Calculated properties

HBr on a (2×1)-O overlayer at threefold hollows on Mo(110), θ_O = 1/2 ML, coverage 0.89 per nm², reacted: split into Br (on Mo) and H (on Mo), 1 Br-H bond opened; vdW-DF2; shortest bond from adsorbate Br to surface Mo: 2.75 Å